KMgHF2 in P-3m1 by HSE -> theoretical band gap E_g 6.2 eV